HSE06 on r²SCAN geometries run on InGaZnO4 (amorphous, quench rate = 270 K/ps), O atom (bonded to 2 Ga and 2 Zn; 3.96 Å from the defect) at an O vacancy holding one H (charge -1; as H on metal; the missing O was bonded to 2 In, 1 Ga and 1 Zn; nearest metals In at 1.9 Å, Ga at 1.9 Å, Zn at 2.0 Å, In at 2.7 Å and Ga at 3.6 Å) (remark: such values missed their lab check; a learned potential made the glass; it may ionize in a larger cell; metals trap two of the electrons, and in HSE06 such forms are almost never as stable as charge +1) finished: quadrupole coupling C_Q of ¹⁷O = 2.86 MHz